formula  space group  case  method  result
Sr3Rh8B6  Fmmm  (001) surface, ending in half a plane of Rh over Sr  r²SCAN  outward displacement of the outermost Rh atoms relative to the slab centre -0.14 Å
V3Zn2(103) surface  I4/mmm, #139  top layer V, then Zn, V and Zn  r²SCAN  outward displacement of the outermost V atoms relative to the slab centre -0.33 Å
Sr3Cr2O8(0001) surface  R-3m, #166  top layer Sr, then 3 O  r²SCAN  outward displacement of the outermost Sr atoms relative to the slab centre -0.16 Å
BaCu2Sb2(101) surface  I4/mmm, #139  top layer Sb, then Cu, Ba and Sb  r²SCAN  outward displacement of the outermost Sb atoms relative to the slab centre 0.03 Å
Cs2KVF6(10-11) surface  R-3m, #166  top layer a half-occupied layer of K, then Cs  r²SCAN+U  outward displacement of the outermost K atoms relative to the slab centre -0.11 Å
ZnCoF6  R-3  (10-11) surface, ending in half a plane of Zn over F  r²SCAN+U  outward displacement of the outermost Zn atoms relative to the slab centre -1.55 Å
BaMoO4  C2/m  (010) surface, ending in 2 O (out of MoO2) over Mo (out of MoO2) and Ba  r²SCAN  outward displacement of the outermost O atoms relative to the slab centre 0.12 Å
Mg5In3(110) surface  Fmmm, #69  top layer Mg5In3, then Mg5In3  r²SCAN  outward displacement of the outermost Mg atoms relative to the slab centre 0.01 Å
Sm2Ta2O7Cl2(001) surface  C2/m, #12  top layer a half-occupied layer of O, then Cl  r²SCAN  outward displacement of the outermost O atoms relative to the slab centre 0.04 Å
CsAgBr2(010) surface  Cmcm, #63  top layer Br, then Cs  r²SCAN+rVV10  outward displacement of the outermost Br atoms relative to the slab centre 0.03 Å
D011 NiAl3(100) surface  -  top layer Al, then Ni  r²SCAN  outward displacement of the outermost Al atoms relative to the slab centre -0.28 Å
Hf2S(10-10) surface  P63/mmc, #194  top layer a half-occupied layer of S, then Hf  r²SCAN  outward displacement of the outermost S atoms relative to the slab centre 0.07 Å